First-principles data

With r²SCAN, we obtain for C54 TiSi2(001) with one adsorbed Cl atom per cell (157 Å² surface cell, with a the shortest axis and c the longest) (remark: the bare face reconstructs in this cell) a mean Ti-Cl bond length between added atoms and substrate of 2.28 Å.